Sc<sub>2</sub>CS (R-3m); r2SCAN; DOS near E<sub>F</sub> (about ±0.2 eV) 0.030 states/eV per atom
Hf<sub>5</sub>CN<sub>4</sub> (R-3m); PBEsol; DOS near E<sub>F</sub> (about ±0.2 eV) 0.300 states/eV per atom